Computed values

The reaction Si-N + HCl → Si-Cl + H-N of one molecule with one Si-N bond in Hf$_{2}$Si$_{2}$O$_{5}$N$_{2}$ in the amorphous state (at one 1.7 Å bond picked for a low transition state, with the attacked Si bonded to 3 O and 1 N, and the leaving N to 2 Si and 2 Hf at angles of 88°, 121° and 142° to the bond, before the molecule comes) was studied in r2SCAN+rVV10 (remark: a learned potential made the glass), where its Bader charge of the attacked Si equals 3.22 e and its Bader charge of the leaving N equals -2.18 e. A substitutional germanium atom adjacent to a substitutional nitrogen atom in cubic diamond (carbon) (charge 0, spin 1/2, about Cs symmetry, nucleus: C with 4 C at 1.53 to 1.54 Å, 3.72 Å from the atom with the most spin, mean of 2 alike) was studied in r2SCAN on HSE06 geometries, where its net spin on the atom (in its Voronoi cell) equals 0.011 electrons. Al on Y's site next to N on O's site in cubic Y2O3 [Ia-3] (charge +2, spin 1/2, on the Y site with 6 O at a mean 2.28 Å, about C1 symmetry, nucleus: Al with 3 O at 1.78 to 1.81 Å and 1 N at 1.92 Å, part of the defect, 1.92 Å from the atom with the most spin) was studied in DD-PBE0 on HSE06 geometries, where its net spin on the atom (in its Voronoi cell) equals 0.000 electrons. Within RPBE ΔSCF on r2SCAN+rVV10 geometries, a surface Mo atom (bonded to 10 Mo, and to N of the adsorbate; 0.1 Å above the adsorbate-free surface's top heavy atom; one of 5 alike) beside the adsorbed product of the step Ti(NMe2)3* → Ti(NMe2)2* + NMe2* (earlier: Ti(NMe2)4 dissociates at its bond to NMe2) on clean (110) surface of molybdenum (θ = 0.89 nm⁻²) (remark: its lab check passed, but had no case like this; the product may have lower forms) is found to have a core-level Mo 3d5/2 binding energy (from the Fermi level, calibrated to one measured line) of 227.76 eV and a core-level Mo 3d5/2 binding-energy shift (relative to the substrate's own line) of -0.13 eV. Within r2SCAN+rVV10, a single Ni adatom on Si(100)-(2×1), with one H on each dimer atom (remark: this method missed its lab check on barriers; the adatom is metastable, as it's lower once it enters or rearranges the surface; it may sink or react before it hops; it lies within the top layers, so is no ordinary adatom; the saddle lies beneath the surface) is found to have a hopping diffusion barrier in the easiest direction of 0.745 eV. Within r²SCAN, a Zn atom (bonded to 4 O; 3.32 Å from the defect) at interstitial H (charge +1; as a hydroxyl; nearest metals Zn at 2.4 Å, Ga at 2.5 Å, Ga at 2.8 Å, Ga at 2.8 Å and Ga at 2.9 Å) in amorphous Ga-Zn oxide (Ga:Zn = 2:1) (remark: such values missed their lab check; a learned potential made the glass; includes a lasting rearrangement of the glass) is found to have a quadrupole coupling C_Q of ⁶⁷Zn of -17.7 MHz and a field-gradient asymmetry η of 0.74. Within r2SCAN+rVV10//rev-vdW-DF2, the reaction Rh(MeCp)(chd)* + H* → Rh(chd)* + MeCpH* on Rh(211) precovered with 11.2 H per nm² (1.78 nm² cell, MeCpH: 1-methylcyclopentadiene, chd: 1,3-cyclohexadiene) (remark: the same calculation in rev-vdW-DF2 missed its lab check on clean surfaces' barriers; the clean surface's value is doubtful; the barrier may be too low, as DFT didn't follow the whole path; only an estimate, as no saddle converged; the slab's lower magnetic state isn't used; the clean surface's cell may differ in width) is found to have an energy of the transition state less that on the clean surface, both relative to the gas of 0.83 eV. Within HSE06-D3(BJ)//r2SCAN+rVV10, the etch step *Zr + *OH + HF(g) + H2O(g) → *Zr-F + H2O(g) + H2O(g) (HF turning OH into H2O, with H2O as the proton's relay) on hydroxylated monoclinic ZrO2(-111), with 2.3 terminal OH, 2.3 bridging OH and 2.3 H2O per nm² (1.33 nm² cell) (remark: not checked against measurements) is found to have a co-adsorption energy of both molecules before reaction (negative if bound) of -1.56 eV, a reaction energy (from the separated reactants to the separated products) of -0.25 eV, a reaction energy (from the separated reactants to the separated products, at the best site found) of -0.47 eV and a reaction energy (from the separated reactants to the adsorbed products, before desorption) of -2.05 eV. Germanium incorporated on the aluminum sublattice adjacent to oxygen incorporated on the nitrogen sublattice in aluminum nitride (charge -1, spin 1/2, about C1 symmetry, nucleus: Al with 4 N at 1.88 to 1.90 Å, 5.15 Å from the atom with the most spin) was studied in HSE06 (remark: this charge is never the stable one), where its quadrupole coupling eQVzz/h of ²⁷Al equals 2.11 MHz, its field-gradient asymmetry η equals 0.36, its net spin on the atom (in its Voronoi cell) equals 0.007 electrons, its net s spin on the atom (in its PAW sphere) equals 0.002 electrons, its net p spin on the atom (in its PAW sphere) equals 0.002 electrons and its net d spin on the atom (in its PAW sphere) equals 0.001 electrons. the initially bare amorphous InGaZnO$_{4}$ surface at an adsorbed HCl coverage of 3.4 nm⁻² (1.16 nm² surface cell) was studied in RPBE//r2SCAN+rVV10 (remark: a rebuilt layer, which a real surface needn't reach; one patch of a glass that a learned potential made), where its shift of the vacuum level from the unmodified surface (against the potential deep in the slab) equals -0.23 eV. Within LAK ΔSCF on r2SCAN geometries, an O atom (neighbours Zn at 1.89 Å (which has 3 O), Ga at 1.91 Å (5 O), Ga at 1.94 Å (6 O)) in non-crystalline Ga-Zn oxide of metal composition Ga:Zn = 5:1 (defect-free, melt-quenched sample 6) (remark: not checked against measurements; a learned potential made the glass) is found to have a core-level O 1s binding-energy shift (relative to its element's mean in the defect-free film) of -1.11 eV. Within HISS, selenium incorporated on the oxygen sublattice in monoclinic gallium oxide (O site with Ga coordination number 4 and average bond distance 2.01 Å, supercell moment 1 μB for charge +5, 0 μB for charge +4) (remark: it has rearranged away from the named sites; one charge is never the lowest (negative U); an unsure charge correction; the host also self-traps holes; such barriers missed their lab check, and real ones can be far lower) is found to have a classical capture barrier from the configuration-coordinate curves (hole capture at charge +4) of 0.02 eV and a Marcus capture barrier (hole capture at charge +4) of 0.03 eV.